Computed values

When AlInS5SeZn3 [R3, #146] is calculated with GGA-PBEsol, the volume is 21.5 Å³/atom. We ran GGA-PBEsol on KMg4Sb3 [R-3m] and found that its volume is 29.9 Å³/atom. We ran r²SCAN on BaSrCa2P2O [I4mm] (-0.5% uniaxial strain along [001]) and found that its volume is 24.6 Å³/atom. We ran GGA-PBEsol on AlBN2 [R3m, #160] (under 6 GPa) and found that its volume is 8.0 Å³/atom. We ran MACE-MPA-0+D3(BJ) (machine-learned potential) on LuGaO3 [R-3c] and found that its volume is 10.7 Å³/atom. We ran r²SCAN on MgCdSe2 [R3m] and found that its volume is 27.5 Å³/atom. We ran rVV10 on S2Se4Zr3 [R3, #146] and found that its volume is 25.1 Å³/atom. We ran N12 on BaN3V [Cmcm, #63] and found that its volume is 15.3 Å³/atom. When Ba2PtSr3 [C2/m, #12] is calculated with GGA-PBEsol (remark: doubtful: it relaxed to a cell whose proportions differ from the given one's by over 8%), the volume is 47.2 Å³/atom. We ran r²SCAN on SnTi3 [Pm-3m, #221] (+1% axial strain in the [111] direction) and found that its volume is 18.0 Å³/atom. When AgHf3 [P4/mmm, #123] is calculated with optPBE-vdW, the volume is 21.1 Å³/atom. We ran r2SCAN+SOC on ZnCuGaAl [Cmme] and found that its volume is 14.4 Å³/atom. We ran HSE on CdGa4Bi4O [R3m] and found that its volume is 29.0 Å³/atom. When Br2H4O2Sr [C2/m, #12] is calculated with HSE, the volume is 21.7 Å³/atom. We ran r²SCAN on MoPt3 [I4/mmm] and found that its volume is 15.2 Å³/atom. We ran GGA-PBEsol on VFe2Ga [Fm-3m] and found that its volume is 11.2 Å³/atom.